{"formula": "bare tetragonal W2N(001), of the β-Mo2N type", "case": "ordered monolayer of the phosphonic acid C6H7O3P (R-PO(OH)2 → RPO3H* + ½ H2, R = phenyl), 3.64 molecules per nm², 2 per cell", "xc": "rev-vdW-DF2", "remark": "this kind of calculation missed its lab check", "adlayer thickness from the outermost atom of the uncoated surface to that of the adsorbates, disregarding hydrogen [Å]": 6.7}
{"formula": "hydroxylated α-Al2O3(1-102), with 4.1 terminal OH and 4.1 bridging OH per nm²", "case": "ordered monolayer of the silanetriol C6H8O3Si (O-H* + R-Si(OH)3 → O-Si(OH)2R* + H2O, R = phenyl), 4.11 molecules per nm², 2 per cell", "xc": "rev-vdW-DF2", "remark": "this kind of calculation missed its lab check; the silanes aren't cross-linked; protons moved, so the layer isn't quite the equation's product", "adlayer thickness from the outermost atom of the uncoated surface to that of the adsorbates, disregarding hydrogen [Å]": 5.0}
{"formula": "clean Al(111)", "case": "ordered monolayer of the thiol C11H25NS (R-SH → RS* + ½ H2, R = 11-aminoundecyl), areal density 4.15 nm⁻², 2-molecule supercell", "xc": "rev-vdW-DF2", "remark": "this kind of calculation missed its lab check", "adlayer thickness from the outermost atom of the uncoated surface to that of the adsorbates, disregarding hydrogen [Å]": 13.3}
{"formula": "bare Ni(111)", "case": "ordered monolayer of the amine C8H19N (R-NH2 → RNH2*, R = octyl), 5.5 molecules per nm², 2 per cell", "xc": "rev-vdW-DF2", "remark": "this kind of calculation missed its lab check; not every molecule is bonded to the surface", "adlayer thickness from the outermost atom of the uncoated surface to that of the adsorbates, disregarding hydrogen [Å]": 11.9}
{"formula": "hexagonal 4H-SiC(0001) with one OH per top-layer Si", "case": "ordered monolayer of the silanetriol C12H12O3Si (O-H* + R-Si(OH)3 → O-Si(OH)2R* + H2O, R = biphenyl-4-yl), areal density 4.07 nm⁻², 2-molecule supercell", "xc": "rev-vdW-DF2", "remark": "this kind of calculation missed its lab check; on the hexagonally stacked one of this polytype's two terraces; the silanes aren't cross-linked", "adlayer thickness from the outermost atom of the uncoated surface to that of the adsorbates, disregarding hydrogen [Å]": 9.3}
{"formula": "bare Pt(111)", "case": "ordered monolayer of the carboxylic acid C12H22O2 (R-COOH → RCOO* + ½ H2, R = undec-10-enyl), 4.28 molecules per nm², 2 per cell", "xc": "rev-vdW-DF2", "remark": "this kind of calculation missed its lab check", "adlayer thickness from the outermost atom of the uncoated surface to that of the adsorbates, disregarding hydrogen [Å]": 13.2}
{"formula": "clean Cu(100)", "case": "ordered monolayer of the sulfonic acid C10H5F17O3S (R-SO3H → RSO3* + ½ H2, R = 1H,1H,2H,2H-perfluorodecyl), areal density 2.25 nm⁻², 1-molecule supercell", "xc": "rev-vdW-DF2", "remark": "this kind of calculation missed its lab check", "adlayer thickness from the outermost atom of the uncoated surface to that of the adsorbates, disregarding hydrogen [Å]": 11.7}
{"formula": "unmodified RuAl (110) surface", "case": "ordered monolayer of the thiol C6HF5S (R-SH → RS* + ½ H2, R = pentafluorophenyl), areal density 2.66 nm⁻², 1-molecule supercell", "xc": "rev-vdW-DF2", "remark": "this kind of calculation missed its lab check; r2SCAN+rVV10's magnetism here may be an artefact; a packing with broken molecules is lower, so the layer may not last", "adlayer thickness from the outermost atom of the uncoated surface to that of the adsorbates, disregarding hydrogen [Å]": 5.9}
{"formula": "bare Ag(111)", "case": "ordered monolayer of the phosphonic acid C7H9O3P (R-PO(OH)2 → RPO3H* + ½ H2, R = benzyl), 3.97 molecules per nm², 2 per cell", "xc": "rev-vdW-DF2", "remark": "this kind of calculation missed its lab check", "adlayer thickness from the outermost atom of the uncoated surface to that of the adsorbates, disregarding hydrogen [Å]": 7.7}
{"formula": "clean Nb(110)", "case": "ordered monolayer of the phosphonic acid C8H19O3P (R-PO(OH)2 → RPO3H* + ½ H2, R = octyl), areal density 3.72 nm⁻², 2-molecule supercell", "xc": "rev-vdW-DF2", "remark": "this kind of calculation missed its lab check", "adlayer thickness from the outermost atom of the uncoated surface to that of the adsorbates, disregarding hydrogen [Å]": 10.2}
{"formula": "clean Ir(111)", "case": "ordered monolayer of the phosphonic acid C11H25O4P (R-PO(OH)2 → RPO3H* + ½ H2, R = 11-hydroxyundecyl), areal density 3.93 nm⁻², 1-molecule supercell", "xc": "rev-vdW-DF2", "remark": "this kind of calculation missed its lab check", "adlayer thickness from the outermost atom of the uncoated surface to that of the adsorbates, disregarding hydrogen [Å]": 13.3}
{"formula": "bare La2O3(0001) in its hexagonal polymorph", "case": "ordered monolayer of the amine C6H7N (R-NH2 → RNH2*, R = phenyl), areal density 3.74 nm⁻², 2-molecule supercell", "xc": "rev-vdW-DF2", "remark": "this kind of calculation missed its lab check", "adlayer thickness from the outermost atom of the uncoated surface to that of the adsorbates, disregarding hydrogen [Å]": 5.2}
{"formula": "hydroxylated wurtzite ZnO(0001), with 5.6 bridging OH per nm²", "case": "ordered monolayer of the aminosilane C14H16F17NSi (O-H* + R-SiMe2(NMe2) → O-SiMe2R* + HNMe2, R = 1H,1H,2H,2H-perfluorodecyl), areal density 2.77 nm⁻², 1-molecule supercell", "xc": "rev-vdW-DF2", "remark": "this kind of calculation missed its lab check; the polar slab has an unscreened field", "adlayer thickness from the outermost atom of the uncoated surface to that of the adsorbates, disregarding hydrogen [Å]": 12.9}
{"formula": "unmodified NiAl (110) surface", "case": "ordered monolayer of the alkyne C6H10 (R-C≡CH → RCC* + ½ H2, R = butyl), areal density 3.46 nm⁻², 2-molecule supercell", "xc": "rev-vdW-DF2", "remark": "this kind of calculation missed its lab check", "adlayer thickness from the outermost atom of the uncoated surface to that of the adsorbates, disregarding hydrogen [Å]": 4.9}
{"formula": "adsorbate-free rutile-type GeO2(110)", "case": "ordered monolayer of the carboxylic acid C9H18O2 (R-COOH → RCOO* + H*, R = octyl, H* on a surface anion), areal density 4.2 nm⁻², 3-molecule supercell", "xc": "rev-vdW-DF2", "remark": "this kind of calculation missed its lab check; sensitive to the slab's thickness; protons moved, so the layer isn't quite the equation's product", "adlayer thickness from the outermost atom of the uncoated surface to that of the adsorbates, disregarding hydrogen [Å]": 8.5}
{"formula": "(-111) face of bare monoclinic HfO2", "case": "ordered monolayer of the phosphonic acid C7H9O3P (R-PO(OH)2 → RPO3H* + H*, R = benzyl, H* on a surface anion), areal density 4.58 nm⁻², 2-molecule supercell", "xc": "rev-vdW-DF2", "remark": "this kind of calculation missed its lab check; a proton has passed between the heads, so the equation gives their average form", "adlayer thickness from the outermost atom of the uncoated surface to that of the adsorbates, disregarding hydrogen [Å]": 7.6}
{"formula": "adsorbate-free rutile-type SnO2(110)", "case": "ordered monolayer of the phosphonic acid C11H25O3P (R-PO(OH)2 → RPO3H* + H*, R = undecyl, H* on a surface anion), areal density 2.33 nm⁻², 1-molecule supercell", "xc": "rev-vdW-DF2", "remark": "this kind of calculation missed its lab check; sensitive to the slab's thickness; protons moved, so the layer isn't quite the equation's product", "adlayer thickness from the outermost atom of the uncoated surface to that of the adsorbates, disregarding hydrogen [Å]": 8.1}
{"formula": "unmodified ZrN (100) surface", "case": "ordered monolayer of the phosphonic acid C4H11O3P (R-PO(OH)2 → RPO3H* + ½ H2, R = butyl), areal density 3.82 nm⁻², 2-molecule supercell", "xc": "rev-vdW-DF2", "remark": "this kind of calculation missed its lab check", "adlayer thickness from the outermost atom of the uncoated surface to that of the adsorbates, disregarding hydrogen [Å]": 6.3}
{"formula": "clean Ta(110)", "case": "ordered monolayer of the carboxylic acid C7H6O2 (R-COOH → RCOO* + ½ H2, R = phenyl), areal density 3.72 nm⁻², 2-molecule supercell", "xc": "rev-vdW-DF2", "remark": "this kind of calculation missed its lab check; a carboxylate has bent over, and binds through its carbon too", "adlayer thickness from the outermost atom of the uncoated surface to that of the adsorbates, disregarding hydrogen [Å]": 5.7}
{"formula": "clean Co(0001)", "case": "ordered monolayer of the alcohol C10H5F17O (R-OH → RO* + ½ H2, R = 1H,1H,2H,2H-perfluorodecyl), areal density 2.72 nm⁻², 1-molecule supercell", "xc": "rev-vdW-DF2", "remark": "this kind of calculation missed its lab check", "adlayer thickness from the outermost atom of the uncoated surface to that of the adsorbates, disregarding hydrogen [Å]": 11.8}
{"formula": "clean Mo(110)", "case": "ordered monolayer of the thiol C11H25NS (R-SH → RS* + ½ H2, R = 11-aminoundecyl), areal density 4.09 nm⁻², 2-molecule supercell", "xc": "rev-vdW-DF2", "remark": "this kind of calculation missed its lab check", "adlayer thickness from the outermost atom of the uncoated surface to that of the adsorbates, disregarding hydrogen [Å]": 13.0}
{"formula": "unmodified AlN (10-10) surface", "case": "ordered monolayer of the amine C18H39N (R-NH2 → RNH2*, R = octadecyl), areal density 4.32 nm⁻², 2-molecule supercell", "xc": "rev-vdW-DF2", "remark": "this kind of calculation missed its lab check; protons moved, so the layer isn't quite the equation's product", "adlayer thickness from the outermost atom of the uncoated surface to that of the adsorbates, disregarding hydrogen [Å]": 18.6}